[r2SCAN on r2SCAN+rVV10 geometries] surface-hydroxylated (0001) α-Al2O3 (areal density of bridging OH = 15.3 nm⁻²), C atom (in a molecule with no bond to the surface; bonded to 2 H, C and S) of intact adsorbed HexSH, coverage 0.73 per nm²: ground-state Bader charge of C = -0.07 e, Bader atomic charge q(C) in the core-hole final state, hole charge counted = -1.07 e, Bader electrons gained by the adsorbate upon core-hole creation (overestimates the charge transfer) = 0.08
[r2SCAN on r2SCAN+rVV10 geometries] β-Si3N4(0001) surface with 6.0 NH2 and 6.0 NH groups per nm², C atom (in a molecule with no bond to the surface; bonded to 2 H, C and Si) of intact adsorbed (3-aminopropyl)triethoxysilane, coverage 0.67 per nm²: ground-state Bader charge of C = -0.73 e, Bader atomic charge q(C) in the core-hole final state, hole charge counted = -1.40 e, Bader electrons gained by the adsorbate upon core-hole creation (overestimates the charge transfer) = 0.07
[r2SCAN on r2SCAN+rVV10 geometries] hydroxylated monoclinic HfO2(-111) surface (2.3 terminal OH/nm², 2.3 bridging OH/nm²), C atom (bonded to 2 F, and to O and Hf of the surface) of intact adsorbed CF2, coverage 0.76 per nm² (remark: at best metastable, as a reacted form is lower; a bond of the surface opens): ground-state Bader charge of C = 1.28 e, Bader atomic charge q(C) in the core-hole final state, hole charge counted = 0.66 e, Bader electrons gained by the adsorbate upon core-hole creation (overestimates the charge transfer) = 0.85
[r2SCAN on r2SCAN+rVV10 geometries] pristine Al(111), C atom (in C3NiO3; bonded to O and Ni; one of 3 alike) of the adsorbed product of the step Ni(CO)4 → Ni(CO)3* + CO*, coverage 0.91 per nm² (remark: the product may have lower forms): ground-state Bader charge of C = 0.89 e, Bader atomic charge q(C) in the core-hole final state, hole charge counted = 0.21 e, Bader electrons gained by the adsorbate upon core-hole creation (overestimates the charge transfer) = 0.92